Crystal & Symmetry & System & Method & Remark & ε(0/-1) − Ev [eV] & Ec − ε(0/-1) [eV] \\
\hline
beta-Si3N4 & P63/m & interstitial Rh, net spin 1 μB at charge 0 and 0 μB at charge -1 & HISS & this method missed its lab check & 4.80 & 1.83 \\